With r2SCAN + spin-orbit coupling, we obtain for p-type carriers in ZnCdTe2 (Cm) a highest power factor over relaxation time (300 K) of 5.6 ×10¹⁰ W/(m K² s), a highest power factor over relaxation time (600 K) of 16 ×10¹⁰ W/(m K² s) and a highest power factor over relaxation time (900 K) of 30 ×10¹⁰ W/(m K² s).
With r2SCAN+rVV10, we obtain for CaTl3Na3I8 (R-3m) an isochoric specific heat at 298 K of 0.212 J/(g K).
With DFT (r2SCAN), we obtain for GaSnO4B (Pnma) (remark: without LO-TO splitting) a top optical phonon of 1347 cm⁻¹.
With DFT (r2SCAN), we obtain for BaSnV2O8 (P-3) an electron Frohlich coupling of 6.42 and a mean longitudinal polar phonon of 44 meV.
Calculations on Al3YSrO7 (Cmm2) with DFT (r2SCAN) (remark: signs depend on the cell's orientation) yield an electrons' part of the Pockels coefficient (r33) of 0.12 pm/V, an electrons' part of the Pockels coefficient (r13) of 0.10 pm/V, an electrons' part of the Pockels coefficient (r51) of 0.10 pm/V, an electrons' part of the Pockels coefficient (r23) of -0.14 pm/V and an electrons' part of the Pockels coefficient (r42) of -0.14 pm/V.
With DFT (r2SCAN), we obtain for InPS4 (I-4) (at 300 K) a frequency below which heat is carried in 100 nm grains (50%) of 46 cm-1 and a frequency below which heat is carried in 100 nm grains (90%) of 71 cm-1.
With r2SCAN + spin-orbit coupling, we obtain for electrons in LiBa2AlS4 (P21/m) a Seebeck coefficient at 600 K (doping 1e+18 per cm³) of -503 μV/K, a Seebeck coefficient at 600 K (doping 1e+19 per cm³) of -308 μV/K and a Seebeck coefficient at 600 K (doping 1e+20 per cm³) of -131 μV/K.
With DFT (r2SCAN), we obtain for NbLa2RbO6 (C2/m) (evaluated at temperature T = 600 K) a frequency below which heat is carried in 100 nm grains (50%) of 55 cm-1 and a frequency below which heat is carried in 100 nm grains (90%) of 329 cm-1.
Calculations on mobile electrons in Bi4O7 (P-1) with HSE06 + spin-orbit coupling yield a highest power factor over relaxation time (300 K) of 5.4 ×10¹⁰ W/(m K² s), a highest power factor over relaxation time (600 K) of 11 ×10¹⁰ W/(m K² s) and a highest power factor over relaxation time (900 K) of 14 ×10¹⁰ W/(m K² s).
Calculations on electrons in Ba4B2ON4 (Cmce) with r2SCAN + spin-orbit coupling yield a Seebeck coefficient at 900 K (doping 1e+18 per cm³) of -736 μV/K, a Seebeck coefficient at 900 K (doping 1e+19 per cm³) of -537 μV/K, a Seebeck coefficient at 900 K (doping 1e+20 per cm³) of -339 μV/K and a Seebeck coefficient at 900 K (doping 1e+21 per cm³) of -147 μV/K.
Calculations on molybdenum sulfoselenide (P-3m1) with HSE06 + spin-orbit coupling yield a undoped Seebeck coefficient with scattering by density of states (900 K) of 584 μV/K.
Calculations on Ag2IF·H2O (P21) with r2SCAN+rVV10 and r2SCAN yield a strongest Raman line of 85 cm-1, a strongest Raman line percent of area of 43, a strongest Raman line efficiency of 1500 ×10⁻⁹ per cm per sr, a total Raman efficiency of 3500 ×10⁻⁹ per cm per sr and a mean electronic permittivity of 4.56.
Calculations on As2TeSe2 (C2/m) with HSE06 + spin-orbit coupling yield a undoped conductivity over relaxation time (best conducting, 600 K) of 0.0023 ×10¹⁸ per Ω m s, a undoped conductivity over relaxation time (best conducting, 900 K) of 0.083 ×10¹⁸ per Ω m s, a undoped conductivity over relaxation time (second, 600 K) of 0.0013 ×10¹⁸ per Ω m s, a undoped conductivity over relaxation time (second, 900 K) of 0.042 ×10¹⁸ per Ω m s, a undoped conductivity over relaxation time (third, 600 K) of 0.00028 ×10¹⁸ per Ω m s and a undoped conductivity over relaxation time (third, 900 K) of 0.012 ×10¹⁸ per Ω m s.
Calculations on p-type carriers in magnesite (magnesium carbonate) with r2SCAN + spin-orbit coupling yield a Seebeck coefficient at 600 K (doping 1e+18 per cm³) of 886 μV/K, a Seebeck coefficient at 600 K (doping 1e+19 per cm³) of 687 μV/K, a Seebeck coefficient at 600 K (doping 1e+20 per cm³) of 489 μV/K and a Seebeck coefficient at 600 K (doping 1e+21 per cm³) of 290 μV/K.
With DFT (r2SCAN), we obtain for Y3WO9B (P63) (evaluated at temperature T = 300 K) a frequency below which heat is carried (50%) of 54 cm-1 and a frequency below which heat is carried (90%) of 203 cm-1.
With DFT (r2SCAN), we obtain for scheelite SrWO4 (I41/a) (at 600 K) a cubic forces at classical thermal displacements percent of harmonic of 20, a four phonon percent of heat carrying phonons scattering of 12 and a tunnelling percent of conductivity of 21.